Relaxed structures from a DFT study of a neutral Te atom on P's site in H-covered GaP(001)-2×2

They can include metastable forms and reference structures, such as a clean host or a free molecule. Learned potentials proposed many of the starting structures, and made any amorphous part.

A slab (Ga56H16P63Te, net moment 1 μB), relaxed in r2SCAN+rVV10 with the first 28 atoms held:
136
Lattice="10.8736 0 0 0 10.8736 0 0 0 32.5" pbc="T T F"
H 0.59 0.59 6
H 6.027 0.59 6
H 2.128 2.128 6
H 7.565 2.128 6
H 4.846 4.846 6
H 10.283 4.846 6
H 0.59 6.027 6
H 6.027 6.027 6
H 2.128 7.565 6
H 7.565 7.565 6
H 4.846 10.283 6
H 10.283 10.283 6
P 1.359 1.359 6.929
P 6.796 1.359 6.929
P 4.078 4.078 6.929
P 9.514 4.078 6.929
P 1.359 6.796 6.929
P 6.796 6.796 6.929
P 4.078 9.514 6.929
P 9.514 9.514 6.929
Ga 2.718 0 8.288
Ga 8.155 0 8.288
Ga 0 2.718 8.288
Ga 5.437 2.718 8.288
Ga 2.718 5.437 8.288
Ga 8.155 5.437 8.288
Ga 0 8.155 8.288
Ga 5.437 8.155 8.288
P 4.071 1.391 9.646
P 9.505 1.394 9.646
P 1.391 4.071 9.646
P 6.831 4.068 9.646
P 4.068 6.83 9.646
P 9.508 6.827 9.646
P 1.394 9.505 9.646
P 6.827 9.508 9.646
Ga 0.027 0.028 10.975
Ga 5.464 0.027 10.986
Ga 2.776 2.776 11.028
Ga 8.212 2.776 11.039
Ga 0.028 5.464 10.986
Ga 5.464 5.464 10.975
Ga 2.775 8.213 11.038
Ga 8.212 8.212 11.028
P 1.393 1.393 12.339
P 6.829 6.829 12.341
P 6.83 1.392 12.357
P 4.129 4.129 12.376
P 9.566 4.128 12.391
P 1.392 6.83 12.357
P 4.128 9.565 12.391
P 9.565 9.565 12.374
Ga 8.197 0.04 13.725
Ga 2.746 0.054 13.724
Ga 0.054 2.746 13.725
Ga 5.478 2.758 13.725
Ga 2.759 5.479 13.725
Ga 8.185 5.489 13.725
Ga 0.04 8.196 13.725
Ga 5.488 8.184 13.725
P 4.105 1.413 15.084
P 9.565 1.391 15.085
P 1.413 4.106 15.083
P 6.833 4.123 15.083
P 4.123 6.832 15.086
P 9.542 6.85 15.084
P 6.849 9.542 15.083
P 1.391 9.564 15.083
Ga 5.475 0.038 16.41
Ga 8.202 2.758 16.42
Ga 0.041 5.476 16.41
Ga 2.756 8.204 16.421
Ga 0.04 0.038 16.471
Ga 2.762 2.764 16.476
Ga 5.477 5.474 16.461
Ga 8.196 8.198 16.476
P 1.401 1.4 17.842
P 6.836 1.395 17.758
P 4.125 4.124 17.842
P 9.561 4.12 17.762
P 1.395 6.838 17.76
P 6.832 6.831 17.837
P 4.118 9.561 17.765
P 9.555 9.555 17.847
Ga 2.796 0.024 19.168
Ga 8.161 0.065 19.165
Ga 5.512 2.73 19.157
Ga 0.018 2.792 19.165
Ga 8.224 5.446 19.158
Ga 2.74 5.52 19.157
Ga 0.059 8.159 19.168
Ga 5.438 8.214 19.157
P 4.172 1.374 20.529
P 9.497 1.458 20.515
P 6.887 4.068 20.52
P 1.378 4.171 20.511
P 9.582 6.784 20.53
P 4.069 6.887 20.54
P 1.453 9.503 20.506
P 6.785 9.578 20.51
Ga 0.041 0.04 21.706
Ga 5.486 5.469 21.749
Ga 2.79 2.803 21.773
Ga 8.153 8.166 21.773
Ga 5.484 0.024 21.983
Ga 8.19 2.766 22.023
Ga 0.058 5.471 21.983
Ga 2.746 8.211 22.028
P 1.4 1.408 22.996
P 9.548 9.555 22.996
P 4.153 4.162 23.115
P 6.794 6.803 23.114
P 6.842 1.356 23.421
P 9.6 4.114 23.421
P 1.37 6.837 23.425
P 4.119 9.586 23.425
Ga 2.682 0.252 24.565
Ga 0.123 2.547 24.58
Ga 5.273 2.719 24.579
Ga 2.947 5.492 24.65
Ga 8.236 5.683 24.579
Ga 5.464 8.009 24.65
Ga 10.705 8.273 24.565
Ga 8.409 10.833 24.581
P 2.042 3.492 25.712
P 7.464 8.914 25.712
P 0.769 10.187 25.69
P 10.072 0.884 25.996
P 3.581 1.891 26.006
P 9.065 7.375 26.006
P 4.132 6.824 26.145
Te 6.713 4.243 26.285
H 7.893 3.064 26.455
H 1.108 9.848 27.019
H 1.689 3.777 27.052
H 7.179 9.266 27.052

A slab (Ga56H16P63Te, net moment 1 μB), relaxed in r2SCAN+rVV10 with the first 28 atoms held:
136
Lattice="10.8736 0 0 0 10.8736 0 0 0 32.5" pbc="T T F"
H 0.59 0.59 6
H 6.027 0.59 6
H 2.128 2.128 6
H 7.565 2.128 6
H 4.846 4.846 6
H 10.283 4.846 6
H 0.59 6.027 6
H 6.027 6.027 6
H 2.128 7.565 6
H 7.565 7.565 6
H 4.846 10.283 6
H 10.283 10.283 6
P 1.359 1.359 6.929
P 6.796 1.359 6.929
P 4.078 4.078 6.929
P 9.514 4.078 6.929
P 1.359 6.796 6.929
P 6.796 6.796 6.929
P 4.078 9.514 6.929
P 9.514 9.514 6.929
Ga 2.718 0 8.288
Ga 8.155 0 8.288
Ga 0 2.718 8.288
Ga 5.437 2.718 8.288
Ga 2.718 5.437 8.288
Ga 8.155 5.437 8.288
Ga 0 8.155 8.288
Ga 5.437 8.155 8.288
P 4.071 1.391 9.646
P 9.505 1.394 9.646
P 1.391 4.071 9.646
P 6.83 4.068 9.646
P 4.068 6.831 9.646
P 9.508 6.827 9.646
P 1.394 9.505 9.646
P 6.827 9.508 9.646
Ga 0.028 0.027 10.975
Ga 5.465 0.028 10.986
Ga 2.776 2.776 11.028
Ga 8.212 2.776 11.039
Ga 0.028 5.464 10.986
Ga 5.464 5.464 10.975
Ga 2.775 8.213 11.039
Ga 8.212 8.212 11.028
P 1.393 1.393 12.339
P 6.829 6.83 12.341
P 6.83 1.393 12.357
P 4.128 4.129 12.375
P 9.565 4.128 12.391
P 1.392 6.83 12.357
P 4.128 9.566 12.391
P 9.565 9.565 12.374
Ga 8.197 0.04 13.725
Ga 2.747 0.055 13.725
Ga 0.054 2.746 13.725
Ga 5.478 2.759 13.725
Ga 2.759 5.478 13.725
Ga 8.184 5.49 13.725
Ga 0.039 8.196 13.725
Ga 5.489 8.184 13.725
P 4.105 1.414 15.085
P 9.565 1.391 15.084
P 1.413 4.105 15.084
P 6.831 4.124 15.083
P 4.124 6.832 15.084
P 9.541 6.85 15.085
P 6.85 9.542 15.084
P 1.391 9.564 15.082
Ga 5.477 0.04 16.409
Ga 8.201 2.759 16.418
Ga 0.038 5.475 16.409
Ga 2.758 8.203 16.418
Ga 0.04 0.038 16.471
Ga 2.762 2.764 16.478
Ga 5.476 5.476 16.463
Ga 8.197 8.198 16.478
P 1.4 1.4 17.844
P 6.838 1.398 17.759
P 4.124 4.124 17.845
P 9.558 4.118 17.763
P 1.396 6.837 17.757
P 6.832 6.832 17.84
P 4.119 9.56 17.761
P 9.557 9.556 17.848
Ga 2.798 0.021 19.165
Ga 8.166 0.071 19.165
Ga 5.515 2.733 19.159
Ga 0.013 2.789 19.165
Ga 8.221 5.443 19.159
Ga 2.734 5.518 19.157
Ga 0.063 8.157 19.164
Ga 5.44 8.221 19.157
P 4.174 1.371 20.525
P 9.499 1.457 20.525
P 6.886 4.07 20.53
P 1.369 4.17 20.511
P 9.585 6.782 20.525
P 4.067 6.889 20.533
P 1.456 9.5 20.506
P 6.786 9.588 20.511
Ga 0.047 0.035 21.71
Ga 5.478 5.478 21.748
Ga 2.783 2.794 21.759
Ga 8.163 8.174 21.759
Ga 5.493 0.041 21.989
Ga 8.191 2.766 22.037
Ga 0.041 5.462 21.989
Ga 2.75 8.206 22.024
P 1.409 1.399 23.001
P 9.557 9.547 23.002
P 4.155 4.135 23.095
P 6.821 6.801 23.094
P 6.839 1.369 23.441
P 9.587 4.118 23.442
P 1.359 6.839 23.423
P 4.117 9.597 23.423
Ga 2.697 0.265 24.586
Ga 0.101 2.526 24.572
Ga 5.325 2.798 24.646
Ga 2.846 5.386 24.58
Ga 8.158 5.631 24.646
Ga 5.57 8.11 24.579
Ga 10.691 8.259 24.586
Ga 8.43 10.855 24.572
P 2.016 3.449 25.718
P 7.508 8.94 25.718
P 0.776 10.181 25.696
P 6.499 4.458 25.83
P 10.078 0.878 26.006
P 3.603 1.906 26.025
P 9.05 7.353 26.025
Te 4.276 6.68 26.34
H 1.678 3.801 27.045
H 7.037 3.921 27.026
H 7.154 9.278 27.045
H 1.11 9.847 27.028

A slab (Ga56H16P63Te, net moment 1 μB), relaxed in r2SCAN+rVV10 with the first 28 atoms held:
136
Lattice="10.8736 0 0 0 10.8736 0 0 0 32.5" pbc="T T F"
H 0.59 0.59 6
H 6.027 0.59 6
H 2.128 2.128 6
H 7.565 2.128 6
H 4.846 4.846 6
H 10.283 4.846 6
H 0.59 6.027 6
H 6.027 6.027 6
H 2.128 7.565 6
H 7.565 7.565 6
H 4.846 10.283 6
H 10.283 10.283 6
P 1.359 1.359 6.929
P 6.796 1.359 6.929
P 4.078 4.078 6.929
P 9.514 4.078 6.929
P 1.359 6.796 6.929
P 6.796 6.796 6.929
P 4.078 9.514 6.929
P 9.514 9.514 6.929
Ga 2.718 0 8.288
Ga 8.155 0 8.288
Ga 0 2.718 8.288
Ga 5.437 2.718 8.288
Ga 2.718 5.437 8.288
Ga 8.155 5.437 8.288
Ga 0 8.155 8.288
Ga 5.437 8.155 8.288
P 4.071 1.39 9.646
P 9.505 1.394 9.646
P 1.39 4.071 9.646
P 6.831 4.068 9.646
P 4.068 6.831 9.646
P 9.508 6.827 9.646
P 1.394 9.505 9.646
P 6.827 9.508 9.646
Ga 0.028 0.028 10.974
Ga 5.464 0.027 10.988
Ga 2.775 2.775 11.026
Ga 8.213 2.776 11.04
Ga 0.027 5.464 10.988
Ga 5.465 5.465 10.973
Ga 2.776 8.213 11.04
Ga 8.212 8.212 11.027
P 1.393 1.393 12.34
P 6.83 6.83 12.34
P 6.83 1.393 12.358
P 4.129 4.127 12.369
P 9.564 4.128 12.394
P 1.393 6.83 12.359
P 4.128 9.566 12.394
P 9.565 9.565 12.372
Ga 8.199 0.039 13.724
Ga 2.745 0.055 13.727
Ga 0.053 2.745 13.726
Ga 5.476 2.761 13.723
Ga 2.763 5.475 13.721
Ga 8.183 5.492 13.727
Ga 0.039 8.198 13.725
Ga 5.491 8.184 13.726
P 4.105 1.418 15.084
P 9.564 1.388 15.086
P 1.417 4.105 15.081
P 6.826 4.127 15.083
P 4.128 6.825 15.082
P 9.541 6.854 15.086
P 6.854 9.542 15.084
P 1.388 9.565 15.085
Ga 5.48 0.044 16.404
Ga 8.195 2.76 16.411
Ga 0.045 5.478 16.402
Ga 2.758 8.193 16.408
Ga 0.037 0.037 16.479
Ga 2.759 2.762 16.481
Ga 5.478 5.477 16.475
Ga 8.199 8.202 16.485
P 9.565 4.116 17.744
P 4.123 9.551 17.739
P 6.835 1.403 17.758
P 1.395 6.84 17.758
P 1.401 1.398 17.851
P 4.113 4.127 17.855
P 6.839 6.834 17.851
P 9.555 9.558 17.864
Ga 2.8 10.863 19.148
Ga 8.161 0.084 19.175
Ga 5.504 2.732 19.159
Ga 10.87 2.788 19.161
Ga 8.254 5.443 19.151
Ga 2.722 5.521 19.168
Ga 0.072 8.158 19.178
Ga 5.444 8.239 19.154
P 4.181 1.321 20.509
P 9.498 1.464 20.539
P 6.912 4.064 20.501
P 1.325 4.188 20.523
P 9.611 6.776 20.543
P 4.043 6.925 20.528
P 1.46 9.503 20.525
P 6.777 9.61 20.52
Ga 2.657 2.66 21.638
Ga 5.574 5.585 21.633
Ga 0.038 0.031 21.731
Ga 8.195 8.211 21.731
Ga 5.505 0.05 22.054
Ga 8.167 2.754 22.06
Ga 0.029 5.465 22.077
Ga 2.749 8.23 22.075
P 6.83 6.883 23.048
P 9.579 9.53 23.014
P 1.361 1.4 23.051
Te 4.274 3.972 23.184
P 6.853 1.379 23.501
P 9.504 4.133 23.497
P 1.4 6.837 23.502
P 4.107 9.609 23.491
Ga 2.678 0.298 24.648
Ga 0.061 2.567 24.617
Ga 8.067 5.7 24.645
Ga 5.521 8.039 24.623
Ga 10.693 8.254 24.616
Ga 8.431 10.839 24.561
Ga 2.902 5.507 24.815
Ga 5.592 2.531 25.377
P 7.478 8.943 25.715
P 0.756 10.182 25.717
P 1.932 3.526 25.804
P 6.165 4.864 25.915
P 10.055 0.873 26.02
P 9.028 7.358 26.032
P 4.599 6.481 26.128
P 3.42 1.907 26.22
H 7.152 9.303 27.043
H 1.5 3.852 27.112
H 1.094 9.857 27.051
H 6.63 4.812 27.25

A slab (Ga56H16P63Te), relaxed in r2SCAN+rVV10 with the first 28 atoms held:
136
Lattice="10.8736 0 0 0 10.8736 0 0 0 32.5" pbc="T T F"
H 0.59 0.59 6
H 6.027 0.59 6
H 2.128 2.128 6
H 7.565 2.128 6
H 4.846 4.846 6
H 10.283 4.846 6
H 0.59 6.027 6
H 6.027 6.027 6
H 2.128 7.565 6
H 7.565 7.565 6
H 4.846 10.283 6
H 10.283 10.283 6
P 1.359 1.359 6.929
P 6.796 1.359 6.929
P 4.078 4.078 6.929
P 9.514 4.078 6.929
P 1.359 6.796 6.929
P 6.796 6.796 6.929
P 4.078 9.514 6.929
P 9.514 9.514 6.929
Ga 2.718 0 8.288
Ga 8.155 0 8.288
Ga 0 2.718 8.288
Ga 5.437 2.718 8.288
Ga 2.718 5.437 8.288
Ga 8.155 5.437 8.288
Ga 0 8.155 8.288
Ga 5.437 8.155 8.288
P 4.07 1.391 9.646
P 9.505 1.393 9.646
P 1.391 4.071 9.646
P 6.83 4.069 9.646
P 4.068 6.83 9.646
P 9.507 6.828 9.646
P 1.393 9.505 9.646
P 6.828 9.507 9.646
Ga 0.028 0.028 10.976
Ga 5.463 0.027 10.985
Ga 2.776 2.776 11.029
Ga 8.213 2.776 11.037
Ga 0.028 5.464 10.985
Ga 5.465 5.464 10.976
Ga 2.776 8.213 11.038
Ga 8.212 8.212 11.029
P 1.393 1.393 12.343
P 6.83 6.83 12.343
P 6.83 1.393 12.353
P 4.128 4.128 12.377
P 9.565 4.128 12.392
P 1.393 6.83 12.356
P 4.128 9.564 12.392
P 9.565 9.565 12.377
Ga 8.194 0.044 13.722
Ga 2.747 0.052 13.726
Ga 0.053 2.748 13.726
Ga 5.48 2.756 13.722
Ga 2.758 5.48 13.725
Ga 8.186 5.49 13.726
Ga 0.042 8.194 13.725
Ga 5.488 8.183 13.726
P 4.109 1.411 15.084
P 9.559 1.394 15.084
P 1.412 4.109 15.086
P 6.831 4.123 15.082
P 4.123 6.83 15.087
P 9.546 6.849 15.087
P 6.848 9.546 15.082
P 1.393 9.56 15.086
Ga 5.474 0.035 16.413
Ga 8.201 2.766 16.42
Ga 0.041 5.477 16.418
Ga 2.759 8.198 16.424
Ga 0.034 0.036 16.464
Ga 2.766 2.765 16.47
Ga 5.475 5.47 16.464
Ga 8.199 8.204 16.47
P 1.399 1.4 17.828
P 6.836 1.399 17.761
P 9.557 4.121 17.774
P 1.399 6.836 17.773
P 6.836 6.836 17.83
P 4.119 9.555 17.774
P 4.119 4.121 17.853
P 9.557 9.555 17.853
Ga 2.772 0.013 19.154
Ga 8.166 0.076 19.16
Ga 5.508 2.724 19.16
Ga 0.028 2.788 19.155
Ga 2.733 5.511 19.178
Ga 8.231 5.471 19.157
Ga 0.068 8.163 19.178
Ga 5.444 8.203 19.157
P 4.137 1.367 20.52
P 9.537 1.434 20.52
P 6.873 4.098 20.508
P 1.353 4.166 20.532
P 9.605 6.788 20.55
P 4.069 6.887 20.549
P 1.448 9.508 20.531
P 6.803 9.575 20.507
Ga 0.059 0.03 21.777
Ga 2.742 2.771 21.778
Ga 5.479 5.483 21.777
Ga 8.196 8.192 21.778
Ga 8.334 2.908 21.904
Ga 5.339 10.766 21.901
Ga 0.056 5.471 22.035
Ga 2.744 8.204 22.035
P 1.401 1.4 23.078
P 4.085 4.153 23.079
P 6.837 6.837 23.075
P 9.59 9.522 23.078
P 9.575 4.125 23.501
P 1.4 6.837 23.458
P 4.1 9.549 23.499
Te 6.837 1.4 23.594
Ga 2.935 5.462 24.638
Ga 8.119 5.67 24.646
Ga 5.555 8.005 24.645
Ga 10.739 8.212 24.638
Ga 2.71 0.28 24.658
Ga 0.092 2.52 24.659
Ga 5.077 3.005 24.837
Ga 8.599 10.671 24.837
P 1.951 3.555 25.774
P 6.143 4.868 25.846
P 7.53 8.809 25.844
P 0.851 10.119 25.774
P 4.567 6.412 26.078
P 9.106 7.265 26.079
P 10.209 0.826 26.172
P 3.468 1.974 26.171
H 1.565 3.912 27.087
H 1.237 9.761 27.087
H 6.468 4.548 27.184
H 7.203 9.13 27.182

A slab (Ga56H16P63Te, net moment 1 μB), relaxed in r2SCAN+rVV10 with the first 28 atoms held:
136
Lattice="10.8736 0 0 0 10.8736 0 0 0 32.5" pbc="T T F"
H 0.59 0.59 6
H 6.027 0.59 6
H 2.128 2.128 6
H 7.565 2.128 6
H 4.846 4.846 6
H 10.283 4.846 6
H 0.59 6.027 6
H 6.027 6.027 6
H 2.128 7.565 6
H 7.565 7.565 6
H 4.846 10.283 6
H 10.283 10.283 6
P 1.359 1.359 6.929
P 6.796 1.359 6.929
P 4.078 4.078 6.929
P 9.514 4.078 6.929
P 1.359 6.796 6.929
P 6.796 6.796 6.929
P 4.078 9.514 6.929
P 9.514 9.514 6.929
Ga 2.718 0 8.288
Ga 8.155 0 8.288
Ga 0 2.718 8.288
Ga 5.437 2.718 8.288
Ga 2.718 5.437 8.288
Ga 8.155 5.437 8.288
Ga 0 8.155 8.288
Ga 5.437 8.155 8.288
P 4.071 1.391 9.646
P 9.505 1.394 9.646
P 1.391 4.071 9.646
P 6.83 4.069 9.646
P 4.068 6.83 9.646
P 9.508 6.827 9.646
P 1.393 9.505 9.646
P 6.827 9.507 9.645
Ga 0.028 0.028 10.976
Ga 5.463 0.026 10.984
Ga 2.776 2.776 11.029
Ga 8.214 2.777 11.037
Ga 0.027 5.464 10.986
Ga 5.464 5.464 10.977
Ga 2.776 8.213 11.038
Ga 8.212 8.213 11.029
P 1.393 1.394 12.342
P 6.829 6.83 12.342
P 6.831 1.391 12.351
P 4.129 4.128 12.377
P 9.564 4.129 12.392
P 1.393 6.83 12.355
P 4.127 9.565 12.392
P 9.565 9.565 12.376
Ga 8.194 0.043 13.723
Ga 2.747 0.054 13.726
Ga 0.053 2.749 13.726
Ga 5.482 2.754 13.721
Ga 2.757 5.48 13.724
Ga 8.184 5.491 13.726
Ga 0.041 8.195 13.725
Ga 5.488 8.184 13.726
P 4.11 1.412 15.084
P 9.56 1.393 15.084
P 1.411 4.111 15.085
P 6.831 4.121 15.081
P 4.122 6.831 15.087
P 9.544 6.85 15.087
P 6.849 9.546 15.083
P 1.392 9.562 15.084
Ga 5.473 0.034 16.415
Ga 8.205 2.767 16.422
Ga 0.04 5.479 16.419
Ga 2.758 8.201 16.424
Ga 0.036 0.038 16.465
Ga 2.769 2.769 16.468
Ga 5.472 5.465 16.46
Ga 8.197 8.203 16.473
P 1.405 1.403 17.822
P 6.832 1.407 17.756
P 9.564 4.121 17.778
P 1.397 6.84 17.771
P 6.835 6.825 17.82
P 4.12 9.552 17.775
P 4.11 4.13 17.855
P 9.556 9.557 17.852
Ga 2.779 0.023 19.153
Ga 8.162 0.084 19.152
Ga 5.503 2.733 19.157
Ga 0.048 2.794 19.16
Ga 2.723 5.523 19.187
Ga 8.224 5.465 19.157
Ga 0.067 8.165 19.178
Ga 5.439 8.181 19.153
P 4.134 1.385 20.517
P 9.539 1.446 20.502
P 6.858 4.104 20.51
P 9.6 6.784 20.543
P 1.453 9.516 20.521
P 6.797 9.566 20.474
P 1.365 4.173 20.555
P 4.064 6.88 20.568
Ga 0.062 0.045 21.756
Ga 2.784 2.805 21.822
Ga 5.452 5.456 21.816
Ga 8.185 8.195 21.756
Ga 8.31 2.888 21.899
Ga 5.368 10.783 21.873
Ga 2.735 8.217 22.046
Ga 0.046 5.481 22.051
P 9.604 9.513 23.035
P 1.38 1.438 23.056
P 6.803 6.871 23.056
P 4.157 4.097 23.192
Te 6.83 1.391 23.545
P 9.519 4.152 23.492
P 1.398 6.842 23.462
P 4.082 9.608 23.474
Ga 2.683 0.336 24.647
Ga 0.061 2.564 24.625
Ga 8.056 5.711 24.645
Ga 5.516 8.06 24.614
Ga 10.734 8.223 24.625
Ga 2.945 5.478 24.652
Ga 8.589 10.695 24.745
Ga 5.146 2.974 25.08
P 0.828 10.149 25.735
P 1.879 3.599 25.773
P 7.502 8.862 25.79
P 6.089 4.996 25.91
P 10.162 0.861 26.112
P 4.5 6.561 26.09
P 9.078 7.303 26.051
P 3.345 1.991 26.235
H 1.437 3.975 27.064
H 7.183 9.216 27.121
H 1.202 9.809 27.056
H 6.476 4.791 27.253

A slab (Ga56H16P63Te, net moment 0.8 μB), relaxed in r2SCAN+rVV10 with the first 28 atoms held:
136
Lattice="10.8736 0 0 0 10.8736 0 0 0 32.5" pbc="T T F"
H 0.59 0.59 6
H 6.027 0.59 6
H 2.128 2.128 6
H 7.565 2.128 6
H 4.846 4.846 6
H 10.283 4.846 6
H 0.59 6.027 6
H 6.027 6.027 6
H 2.128 7.565 6
H 7.565 7.565 6
H 4.846 10.283 6
H 10.283 10.283 6
P 1.359 1.359 6.929
P 6.796 1.359 6.929
P 4.078 4.078 6.929
P 9.514 4.078 6.929
P 1.359 6.796 6.929
P 6.796 6.796 6.929
P 4.078 9.514 6.929
P 9.514 9.514 6.929
Ga 2.718 0 8.288
Ga 8.155 0 8.288
Ga 0 2.718 8.288
Ga 5.437 2.718 8.288
Ga 2.718 5.437 8.288
Ga 8.155 5.437 8.288
Ga 0 8.155 8.288
Ga 5.437 8.155 8.288
P 4.071 1.391 9.646
P 9.505 1.394 9.647
P 1.39 4.072 9.648
P 6.831 4.067 9.642
P 4.068 6.83 9.647
P 9.508 6.828 9.646
P 1.394 9.504 9.645
P 6.827 9.509 9.648
Ga 0.029 0.026 10.974
Ga 5.462 0.028 10.988
Ga 2.775 2.774 11.029
Ga 8.211 2.777 11.037
Ga 0.027 5.466 10.988
Ga 5.467 5.462 10.971
Ga 2.775 8.213 11.039
Ga 8.214 8.213 11.029
P 1.393 1.389 12.342
P 6.832 6.825 12.337
P 6.828 1.396 12.357
P 4.133 4.126 12.372
P 9.561 4.129 12.392
P 1.393 6.832 12.36
P 4.126 9.565 12.394
P 9.568 9.564 12.376
Ga 8.199 0.047 13.717
Ga 2.744 0.051 13.731
Ga 0.046 2.743 13.717
Ga 5.473 2.756 13.729
Ga 2.767 5.479 13.715
Ga 8.186 5.494 13.729
Ga 0.042 8.198 13.731
Ga 5.488 8.175 13.715
P 4.103 1.41 15.093
P 9.565 1.39 15.088
P 1.417 4.102 15.062
P 6.827 4.128 15.088
P 4.126 6.829 15.084
P 9.545 6.852 15.093
P 6.853 9.538 15.062
P 1.39 9.565 15.098
Ga 5.474 0.012 16.39
Ga 8.196 2.763 16.413
Ga 0.065 5.476 16.39
Ga 2.765 8.194 16.425
Ga 0.035 0.042 16.49
Ga 2.737 2.755 16.47
Ga 5.475 5.476 16.472
Ga 8.204 8.222 16.47
P 6.849 1.359 17.736
P 9.596 4.105 17.741
P 4.086 4.129 17.837
P 1.401 6.833 17.766
P 6.826 6.87 17.832
P 4.121 9.554 17.771
P 1.397 1.396 17.87
P 9.559 9.558 17.874
Ga 5.34 2.556 19.024
Ga 8.395 5.616 19.025
Ga 8.166 0.07 19.197
Ga 0.013 2.787 19.197
Ga 2.713 5.513 19.189
Ga 0.09 8.169 19.182
Ga 5.443 8.239 19.189
Ga 2.783 10.866 19.182
Te 6.914 4.039 20.545
P 1.35 4.167 20.548
P 4.028 6.926 20.543
P 1.462 9.492 20.547
P 6.787 9.605 20.548
P 4.148 1.304 20.574
P 9.532 1.422 20.567
P 9.65 6.807 20.573
Ga 0.07 0.009 21.773
Ga 2.748 2.755 21.763
Ga 8.199 8.206 21.763
Ga 5.337 5.616 21.907
Ga 5.495 0.011 22.085
Ga 0.068 5.458 22.085
Ga 2.74 8.213 22.088
Ga 8.363 2.59 22.266
P 1.41 1.389 23.064
P 4.095 4.094 23.09
P 6.859 6.858 23.089
P 9.564 9.543 23.065
P 1.413 6.822 23.52
P 4.131 9.54 23.521
P 6.843 1.339 23.572
P 9.614 4.11 23.572
Ga 2.711 0.247 24.642
Ga 10.706 8.241 24.642
Ga 0.151 2.511 24.69
Ga 5.275 2.816 24.665
Ga 2.971 5.393 24.684
Ga 8.136 5.677 24.664
Ga 5.56 7.981 24.684
Ga 8.441 10.801 24.691
P 2.065 3.453 25.801
P 6.209 4.743 25.765
P 7.499 8.887 25.801
P 0.792 10.16 25.751
P 10.104 0.848 26.095
P 3.63 1.886 26.08
P 4.646 6.306 26.082
P 9.066 7.322 26.08
H 1.722 3.77 27.136
H 6.554 4.399 27.092
H 7.182 9.23 27.136
H 1.144 9.809 27.075

A slab (Ga56H16P63Te), relaxed in r2SCAN+rVV10 with the first 28 atoms held:
136
Lattice="10.8736 0 0 0 10.8736 0 0 0 32.5" pbc="T T F"
H 0.59 0.59 6
H 6.027 0.59 6
H 2.128 2.128 6
H 7.565 2.128 6
H 4.846 4.846 6
H 10.283 4.846 6
H 0.59 6.027 6
H 6.027 6.027 6
H 2.128 7.565 6
H 7.565 7.565 6
H 4.846 10.283 6
H 10.283 10.283 6
P 1.359 1.359 6.929
P 6.796 1.359 6.929
P 4.078 4.078 6.929
P 9.514 4.078 6.929
P 1.359 6.796 6.929
P 6.796 6.796 6.929
P 4.078 9.514 6.929
P 9.514 9.514 6.929
Ga 2.718 0 8.288
Ga 8.155 0 8.288
Ga 0 2.718 8.288
Ga 5.437 2.718 8.288
Ga 2.718 5.437 8.288
Ga 8.155 5.437 8.288
Ga 0 8.155 8.288
Ga 5.437 8.155 8.288
P 4.072 1.389 9.648
P 9.504 1.395 9.645
P 1.39 4.071 9.646
P 6.831 4.068 9.645
P 4.067 6.832 9.643
P 9.509 6.826 9.648
P 1.394 9.505 9.646
P 6.828 9.508 9.646
Ga 0.027 0.028 10.973
Ga 5.467 0.027 10.99
Ga 2.774 2.775 11.028
Ga 8.212 2.776 11.039
Ga 0.028 5.462 10.99
Ga 5.462 5.466 10.97
Ga 2.776 8.212 11.037
Ga 8.213 8.214 11.028
P 1.39 1.392 12.34
P 6.826 6.831 12.336
P 6.832 1.394 12.361
P 4.127 4.132 12.371
P 9.564 4.126 12.396
P 1.397 6.829 12.359
P 4.128 9.561 12.393
P 9.566 9.567 12.375
Ga 2.743 0.048 13.719
Ga 8.201 0.043 13.729
Ga 0.051 2.741 13.729
Ga 5.477 2.768 13.718
Ga 2.759 5.473 13.726
Ga 8.175 5.49 13.718
Ga 0.046 8.199 13.719
Ga 5.494 8.184 13.726
P 4.1 1.418 15.067
P 9.568 1.387 15.1
P 1.411 4.103 15.085
P 6.829 4.126 15.086
P 4.131 6.824 15.089
P 9.537 6.855 15.067
P 6.853 9.544 15.085
P 1.391 9.564 15.088
Ga 5.48 0.061 16.39
Ga 8.195 2.764 16.423
Ga 0.017 5.471 16.39
Ga 2.764 8.196 16.411
Ga 0.047 0.031 16.493
Ga 2.749 2.743 16.472
Ga 5.48 5.471 16.477
Ga 8.217 8.211 16.472
P 1.363 6.846 17.731
P 4.109 9.592 17.736
P 6.837 1.399 17.762
P 4.128 4.084 17.836
P 9.557 4.119 17.767
P 6.872 6.827 17.831
P 1.399 1.397 17.869
P 9.559 9.557 17.874
Ga 2.568 5.351 19.028
Ga 5.607 8.385 19.028
Ga 2.796 0.013 19.191
Ga 8.176 0.097 19.183
Ga 5.512 2.706 19.184
Ga 10.86 2.778 19.183
Ga 8.248 5.445 19.185
Ga 0.07 8.158 19.191
P 6.929 4.026 20.517
P 1.425 9.531 20.539
P 4.175 1.341 20.558
P 9.493 1.462 20.562
P 1.311 4.143 20.553
P 9.614 6.78 20.558
Te 4.039 6.916 20.57
P 6.812 9.645 20.553
Ga 0.028 0.053 21.77
Ga 2.748 2.753 21.754
Ga 8.203 8.208 21.754
Ga 5.639 5.316 21.912
Ga 5.484 0.042 22.082
Ga 8.192 2.764 22.087
Ga 0.039 5.47 22.082
Ga 2.556 8.399 22.276
P 1.397 1.404 23.051
P 4.094 4.091 23.07
P 6.864 6.861 23.069
P 9.551 9.558 23.051
P 6.826 1.41 23.513
P 9.546 4.13 23.513
P 1.348 6.834 23.563
P 4.121 9.608 23.563
Ga 0.104 2.554 24.631
Ga 2.972 5.416 24.648
Ga 5.539 7.982 24.648
Ga 8.401 10.852 24.632
Ga 2.673 0.299 24.679
Ga 5.241 2.819 24.667
Ga 8.136 5.714 24.667
Ga 10.657 8.282 24.679
P 2.02 3.502 25.745
P 6.197 4.758 25.733
P 7.453 8.935 25.745
P 0.744 10.211 25.748
P 10.049 0.906 26.047
P 3.582 1.939 26.101
P 4.628 6.327 26.056
P 9.016 7.373 26.101
H 1.663 3.864 27.065
H 6.535 4.42 27.065
H 7.09 9.292 27.065
H 1.078 9.877 27.082
